Task: estimate the r2SCAN result for Al2Mg2Ba2Li2GeSiN8 [P-4].
Answer: calculated E_gap 2.78 eV

Task: estimate the G0W0 with spin-orbit coupling result for SnS [P213].
Answer: calculated E_gap 2.29 eV
In the lab, SnS (Pnma) shows a band gap of 1.09 eV.